According to DFT-r2SCAN, ScZrRu2 (P4/mmm, no. 123) has a formation energy of -0.7 eV/atom. At the DFT-r2SCAN level, Fe3Ni2Rh (Cmmm) shows a formation energy of -0.1 eV/atom. At the r²SCAN+U level, AgCu2F6 (C2/m, no. 12) shows a formation energy of -1.7 eV/atom. According to DFT-r2SCAN, Pd5InBi2 (I4/mmm, no. 139) has a formation energy of -0.3 eV/atom.